We ran GGA-PBEsol on SnGe2SiO8 (Cmmm) and found that its speed of sound (shear waves, polycrystal) is 4.654 km s⁻¹ and its θ_D from elastic constants is 723.0 K.

We ran GGA-PBEsol on TiSiC2 (P6_3mc) (remark: without LO-TO splitting) and found that its highest-frequency Γ mode without LO–TO splitting is 791 cm-1.

We ran GGA-PBEsol on Ru2RhNiAl4 (R-3m) (-1% uniaxial strain along [0001]) and found that its density of states within about 0.2 eV of the Fermi energy is 0.192 states/eV per atom.

We ran LDA on YSeH (P-6m2) (+2.4% [11-20] uniaxial strain) and found that its strain energy E_s is 4.567 meV per atom and its σ_uniaxial (tensile > 0) is 3.914 GPa.

When HfTiS4 (P3m1) is calculated with PET-OMat-S+D3(BJ) (machine-learned potential), the bulk modulus K is 41 GPa.

When Zn3MgS2Se2 (P3m1) (-0.75% [0001] uniaxial strain) is calculated with MACE-MPA-0 (machine-learned potential), the strain energy E_s is 0.372 meV per atom and the σ_uniaxial (tensile > 0) is -0.695 GPa.

When CuMgO2 (P4/mmm) is calculated with GGA-PBE, the formation energy per atom is -1.61 eV atom⁻¹.

We ran GGA-PBE on scandium niobium oxide (ScNbO4) (P-4m2) (8 GPa) and found that its a is 3.480 Å, its unit-cell parameter c is 5.141 Å, its crystallographic density D_x is 5.384 g/cm³ and its nearest-neighbor distance averaged over all atoms is 2.007 Å.

When bismuth sulfide (BiS3) (R3m) is calculated with GGA-PBEsol, the density of states within about 0.2 eV of the Fermi energy is 0.531 states/eV per atom and the average band velocity magnitude at E_F is 4.015 10⁵ m/s.

When rubidium potassium lanthanum telluride (RbKLa2Te4) (C2/m) (+1% [001] uniaxial strain) is calculated with GGA-PBE, the longest K–X distance (X = first-shell neighbor) is 3.661 Å and the strain averaged over the two transverse directions is -0.281 %.

When InGaCuO4 (R3m) (-1.5% uniaxial strain along [11-20]) is calculated with GGA-PBEsol, the total magnetic moment per atom is 0.14 μB per atom.

We ran GGA-PBE on niobium titanium oxide (NbTi3O8) (C222) (biaxially strained by +0.5% in the (001) plane) and found that its volume is 12.2 Å^3/atom.

When WSiC2 (P3m1) is calculated with GGA-PBEsol, the volume is 11.5 Å^3/atom.

We ran GGA-PBE on PdNi (P-6m2) (+0.75% biaxial strain in the (10-10) plane) and found that its total magnetic moment per atom is 0.56 μB per atom.

We ran rigid-ion Morse (force field) on benitoite-type TiBaSi3O9 (biaxially strained by -1% in the (10-10) plane) and found that its strain energy E_s is 2.036 meV per atom and its ⟨σ_∥⟩ (tension positive) is -2.399 GPa.

When MnTm2S3Se (Cmc2_1) is calculated with GGA-PBE, the a is 3.796 Å, the b-axis length is 12.50 Å and the unit-cell parameter c is 12.72 Å.